Formula, Space group, System, Theory, Remark, Result
F at the fcc Cu Σ9 (114)[1-10] symmetric tilt GB, -, "solute on the most highly compressed Cu site, 1.08 nm² of boundary per solute atom", DFT-r2SCAN, this method missed its lab check, segregation energy from substitutional solution in bulk copper (negative when the solute is bound) -0.27 eV
amorphous SiO2 with 1.4 free OH per nm², -, "etch step (*O)3Si(OH) + HF(g) + NH3(g) → (*O)2SiF(OH) + *OH + NH3(g) (HF breaking the Si-O back bond, with NH3 as the proton's relay), at the Si that starts bonded to O at 1.62, O at 1.63, O at 1.65 and O at 1.66 Å, whose 1.66 Å bond breaks, 1.45 nm² cell", rev-vdW-DF2//r2SCAN+rVV10, "r2SCAN+rVV10 missed its lab check on barriers; a higher saddle may lie on the way; one patch of a glass that a learned potential made; one site of one small amorphous model; the saddle covers only a later part of the step; the saddle covers only part of the step; the saddle may be that of another motion; the surface is metastable, as it has a lower form", reverse barrier from the adsorbed products 1.07 eV
clean RuO2(110), -, "reaction H2 → H* + H* (dissociative adsorption), 1.18 nm² slab cell", transition-state theory on RPBE//r2SCAN+rVV10, r2SCAN+rVV10 missed its lab check on barriers; its electronic state is in doubt; r2SCAN+rVV10's magnetism here may be an artefact, "lg(r/s⁻¹) per free surface site, gas → TS, 1 Torr, 100 °C -0.2; lg(r/s⁻¹) per free surface site, gas → TS, 1 Torr, 200 °C 0.5; lg(r/s⁻¹) per free surface site, gas → TS, 1 Torr, 300 °C 1.0; lg(r/s⁻¹) per free surface site, gas → TS, 1 Torr, 400 °C 1.4"
3-atom niobium nucleus on the clean α-Al2O3(0001) surface, -, "lowest-energy 2D structure, lying flat", r2SCAN+rVV10, -, "min. d(Nb–Nb), intracluster 2.42 Å; min. distance to a surface oxygen atom 2.06 Å; total Bader charge of the cluster 1.19 e; m_s of the cluster (Hirshfeld, net) 0.9 μB; cluster–support adhesion energy, E_adh (gas-phase cluster fixed in the adsorbed geometry as reference, positive for binding) 7.07 eV"
adsorbate-free Ir(111) surface, -, "ordered monolayer of the sulfonic acid C12H26O3S (R-SO3H → RSO3* + ½ H2, R = dodecyl)", r2SCAN+rVV10 on rev-vdW-DF2 geometries, this kind of calculation missed its lab check, "packing density with the lowest energy per molecule among 3.93, 4.49 and 5.24 4.49 molecules/nm²"
monoclinic HfO2, P21/c, "Nb on Hf's site next to interstitial F, charge +1, spin 1/2, about C1 symmetry, nucleus: Nb with 7 O at 1.90 to 2.28 Å, part of the defect, 3.88 Å from the atom with the most spin", DD-PBE0 on HSE06 geometries, transition-metal guests' couplings missed their lab check, ⁹³Nb Fermi contact hyperfine coupling a_iso 0.64 MHz; dipolar ⁹³Nb hyperfine coupling T (A∥ = A_iso + 2T) 0.32 MHz
wurtzite AlN co-doped with Zn (8.33% of cation sites) and Hf (8.33% of cation sites), -, "ε = 0% (biaxial), (0001) film, Al40Zn4Hf4N48 SQS supercell, collective wurtzite-to-wurtzite inversion via the layered-hexagonal geometry", r2SCAN+rVV10, -, volume per cation at the transition state 19.58 Å3; c/a at the transition state 1.431; calculated VBM–CBM gap (at the transition state) 2.52 eV
"C54-TiSi2(111) surface step SiCl4(a) → SiCl3(a) + Cl(a) (Si-terminated, 1.7 C6H6/nm² preadsorbed)", -, simulation cell of 1.82 nm² in the surface plane, rev-vdW-DF2, this method missed its lab check on clean surfaces' barriers; the clean surface's cell may differ in width, "change in transition-state energy from the clean surface, with both energies relative to the gas -0.20 eV"
non-crystalline In-Ga oxide of metal composition In:Ga = 2:1, -, "O atom (bonded to 3 In; 2.76 Å from the defect) at interstitial H (charge -1; as H on metal; nearest metals In at 1.7 Å, In at 2.7 Å, In at 2.9 Å, In at 3.3 Å and In at 3.4 Å)", DFT-r2SCAN, "not checked against measurements; a learned potential made the glass; usually not the lowest form at this charge; includes a lasting rearrangement of the glass; without the cell's charged background, about 0.2 eV higher per unit of positive charge; with the core hole its sign may differ", initial-state oxygen 1s core-electron binding energy minus its mean value in the film without defects -0.16 eV; initial-state O 1s core-level binding energy shift relative to the same atom in the defect-free structure 0.06 eV
the reaction SiHCl3* → SiHCl2* + Cl* on Si-terminated TaSi2(10-12) precovered with 7.9 Br per nm², -, 1.53 nm² cell, RPBE//rev-vdW-DF2, "not checked against measurements; the surface itself rearranges; the layer rearranges into a lower form than its reference; the layer rearranges into a higher form than its reference, and a lower one may exist; the layer has a lower arrangement that the search missed; may include a further rebuilding of the surface", energy of reaction with all species adsorbed separately 2.52 eV
amorphous InGaZnO4 of low density (5.53 g/cm³), -, "O atom (neighbours Ga at 1.81 Å (which has 4 O), Zn at 2.11 Å (4 O), In at 2.24 Å (4 O), In at 2.49 Å (5 O); 2.14 Å from the defect) at an O vacancy (charge +2; the missing O was bonded to 2 In and 1 Ga; nearest metals In at 2.2 Å, Ga at 2.3 Å, In at 2.4 Å, In at 3.3 Å and Ga at 3.6 Å), 1 eV broadening, energy scale calibrated to ZnO's measured peak", LAK with a full core hole on r2SCAN geometries, not checked against measurements; a learned potential made the glass, maximum cross-section σ_max of the 1st of 5 O K-edge absorption peaks 1.09 Mb; O K-edge absorption cross section at the 2nd of 5 peaks 1.04 Mb; O K-edge NEXAFS cross section at the 3rd of 5 maxima 0.67 Mb; cross section at the 4th of 5 maxima in the O K-edge XANES 0.40 Mb; cross section at the 5th of 5 maxima in the O K-edge XANES 0.41 Mb
clean Ge(001)-2×1, -, "reaction SiHCl3(g) → SiCl3* + H* (dissociative adsorption; SiCl3 goes to the Sn atom and H to the Ge atom) at neighbouring atoms of two dimers in one row (bare Ge and bare Sn), 2.56 nm² cell", r2SCAN+rVV10, not checked against measurements, reactant adsorption energy (negative if bound) -0.41 eV; reaction energy from separated reactants to product -1.10 eV
the aqueous reaction HCl + Sc(OH)2(NHScCl2(H2O))(H2O) → Sc(OH)2(NH2)(H2O) + ScCl3(H2O), -, "undissociated molecules at 1 mol/L in pure water, no explicit solvent", LC-ωPBE-D3(BJ)/SMD//B3LYP-D4, checked against only a few measurements, reaction Gibbs energy Δ_rG at 25 °C -81.8 kJ mol⁻¹
clean (-111)-oriented monoclinic ZrO2 surface, -, "Cl atom (bonded to 3 Zr of the surface) of the adsorbed product of the step SiCl3* → SiCl2* + Cl* (earlier: Si2Cl6 dissociates at its bond to SiCl3; SiCl3 = trichlorosilyl), θ = 0.75 nm⁻²", HSE06 ΔSCF on r2SCAN+rVV10 geometries, "its lab check passed, but had no case like this; the product may have lower forms", "Cl 2p3/2 core-level binding energy (CLBE, from the surface's pre-adsorption vacuum level, aligned to one measured peak) 204.30 eV"
reaction Ru(hfac)2(CO)2* → Ru(hfac)(CO)2* + hfac* on Ru(0001), -, hfac: hexafluoroacetylacetonate, rev-vdW-DF2, this method puts whole depositions too far uphill, energy of reaction with all species adsorbed separately -1.68 eV
"amorphous multicomponent oxide with In, Ga and Zn cations in a mole ratio of 5:1:6", -, "Zn atom (bonded to 4 O; to 5 O without the defect; 2.57 Å from the defect) at an O vacancy (charge 0; the missing O was bonded to 2 In and 2 Zn; nearest metals In at 1.8 Å, In at 1.9 Å, Zn at 2.0 Å, Zn at 2.6 Å and Ga at 3.7 Å)", DFT-r2SCAN, such values missed their lab check; a learned potential made the glass, ⁶⁷Zn quadrupole coupling C_Q (eQV_zz/h) 13.7 MHz; quadrupolar asymmetry parameter η_Q 0.77
wet-etch step in which aqueous HF2⁻ breaks the Zr-O bond of the ZrO2 cluster model Zr(OH)3-OZr(OH)3, -, "3 additional explicit waters, etchant concentration 1 mol L⁻¹, via initial coordination of the entering ligand to the metal, not the lowest route located", ωB97M-V/SMD//B3LYP-D4, "this method missed its lab check; the metal has fewer neighbors than in many solids, so may react far more easily than its film; the metal may hold too few waters; ωB97M-V's barriers on metals are below measured ones; forms with a further bridge, which can be much lower, were left out", ΔG‡ at 25 °C (maximum rise in G from the reactants or any prior minimum) 49.3 kJ mol⁻¹
non-crystalline Ga-Zn oxide of metal composition Ga:Zn = 2:1, -, "Zn atom (bonded to 3 O; to 4 O without the defect; 2.44 Å from the defect) at an O vacancy holding one H (charge +1; as H on metal; the missing O was bonded to 2 Ga and 1 Zn; nearest metals Ga at 2.1 Å, Zn at 2.4 Å, Ga at 2.5 Å, Ga at 2.6 Å and Zn at 3.2 Å)", DFT-r2SCAN, such values missed their lab check; a learned potential made the glass, ⁶⁷Zn quadrupole coupling C_Q (eQV_zz/h) 53.5 MHz; quadrupolar asymmetry parameter η_Q 0.37
amorphous SiOₓ with x = 1.75 (modelled as Si40O70), -, "reaction Si-Si + HBr → Si-Br + H-Si of one molecule with one Si-Si bond, at one 2.37 Å bond picked for a low transition state, with the attacked Si bonded to 3 O and 1 Si, and the leaving Si to 3 O and 1 Si at angles of 107°, 110° and 112° to the bond", r2SCAN on r2SCAN+rVV10 geometries, not checked against measurements; the glass is a bond-switching model, pre-reactive complex energy relative to the separated reactants (free molecule and empty glass) 0.16 eV
InAlP2 (P-4m2) at a substitutional Zn doping level of 1.4×10²¹/cm³ (12.5% of In positions), -, "chemically ordered alloy, periodic neutral impurities, r2SCAN lattice of the undoped host, spin-orbit coupling neglected", TASK on r2SCAN geometries, not checked against measurements, "rigid-band Fermi energy measured downward from the valence band edge of the dopant-free host at matched hole density 0.307 eV; DOS at the Fermi level in the rigid-band approximation (undoped host, same hole density) 9e+21 per eV per cm³"
Fe adsorbed on free-standing single-layer 2H-MoSe2, -, -, dielectric-dependent range-separated hybrid r2SCAN, the same atoms are lower as another defect; such values missed their lab check, (0/-) acceptor level above the valence band 2.19 eV; (0/-) acceptor level below the conduction band 0.25 eV; ε(0/-1) vs. vacuum -3.80 eV
Si-H bond oxidation by H2SO5 in aqueous solution (Si cluster model SiH2(SiH3)-H), -, "3 more explicit waters, c(etchant) = 1 mol/L, etchant preassembled, oxidation in one step", ωB97M-V/SMD//B3LYP-D4, this method missed its lab check, Gibbs free energy of the reactant complex relative to the separated reactants at 25 °C 31.3 kJ mol⁻¹; G(product complex) − G(separated reactants) at 25 °C -402.5 kJ mol⁻¹
ordered ZnSe0.25S0.75, P-43m, "Ta_Zn, atomically ordered alloy", r2SCAN with HSE06 band edges, such peaks were too low in GaN, "E_em (radiative e⁻ capture, initial charge +2) 1.55 eV"
perovskite (SrZrO3)_8 cell with Y occupying 2 of the Sr positions and 1 more left vacant, -, "most stable of the arrangements considered, mechanically free, symmetry Pm, pseudocubic a, b, c from shortest to longest", DFT-PBEsol, "not checked against measurements; the cell is polar, so this may be a frozen ferroelectric's response; includes local shifts around the defects", ionic polarisation using formal charges 13.4 μC/cm2
gaseous RuH2Cl2, -, name: dichlorodihydridoruthenium, binary-encounter-Bethe (BEB) theory on G0W0 levels//ωB97X-D3(BJ), not checked against measurements, maximum total EI cross section 13.3 Å²; peak position of the electron-impact ionization cross section 71 eV
"layered hexagonal Zn0.67Mg0.33O doped with 4.17 cat% Be, held flat", -, "σ = 0, single SQS configuration, Zn30Mg16Be2O48", DFT (LDA), not checked against measurements, relative energy with respect to the wurtzite phase 65.7 meV per formula unit
β-N4Si3, P6_3/m, "(C_N–H_i) defect complex, N site with Si coordination number 3 and average bond distance 1.74 Å, supercell moment 1 μB for charge -1, 0 μB for charge -2, metastable atomic arrangement for charge -2", DFT-HSE06, "one charge is never the lowest (negative U); the pair isn't bound at some charges; from an extrapolated curve; such barriers missed their lab check, and real ones can be far lower", "classical activation energy for hole capture at charge -2, from the CC diagram 2.42 eV"
Sn_Ga + H near the interface of amorphous Al2O3 on amorphous InGaZnO4, -, distance from interface 2 into the amorphous InGaZnO4: 2.5 Å, DFT-HSE06, one site in one model; this method missed its lab check, "Fermi contact coupling of 119Sn at the atom carrying the most spin, charge state +1 -9318.3 MHz"
"WS2 (2H, freestanding monolayer, 2% biaxial compression) with Ti in place of one W atom", -, -, dielectric-dependent range-separated hybrid r2SCAN, depends on the cell's size; such values missed their lab check, (+/0) donor level above the valence band 0.22 eV; (+/0) donor level below the conduction band 2.90 eV; ε(+1/0) vs. vacuum -6.14 eV
reaction Rh(EtCp)(chd)* → Rh(cyclo[C(CHCH3)CHCHCHCH])(chd)* + H* on Rh(211) precovered with 1.1 (EtCp) per nm², -, "1.78 nm² cell, chd: 1,3-cyclohexadiene", optB88-vdW//rev-vdW-DF2, the same calculation in rev-vdW-DF2 missed its lab check on clean surfaces' barriers; DFT didn't follow the whole path; it binds differently on the clean surface, "change in transition-state energy from the clean surface, with both energies relative to the gas 0.21 eV"
one N atom on free-standing graphene with a divacancy whose 4 rim atoms each carry one H, -, -, r2SCAN+rVV10, barely checked against measurements; a lower state that displaces an atom of the sheet isn't counted, "binding energy E_b at the lowest-energy site (with respect to the isolated atom, positive for binding) 1.66 eV; E_ads(½ N2) at the deepest site 3.12 eV; lowest-energy-site energy relative to adsorption on the pristine layer -1.20 eV"
non-crystalline In-Ga oxide of metal composition In:Ga = 3:1, -, "O atom (bonded to 3 In and 1 Ga; 2.36 Å from the defect) at interstitial H (charge -1; as H on metal; nearest metals In at 1.8 Å, In at 1.9 Å, Ga at 2.8 Å, In at 3.1 Å and In at 3.4 Å)", DFT-r2SCAN, "not checked against measurements; a learned potential made the glass; usually not the lowest form at this charge; without the cell's charged background, about 0.2 eV higher per unit of positive charge; with the core hole its sign may differ", initial-state oxygen 1s core-electron binding energy minus its mean value in the film without defects 0.34 eV; initial-state O 1s core-level binding energy shift relative to the same atom in the defect-free structure -0.23 eV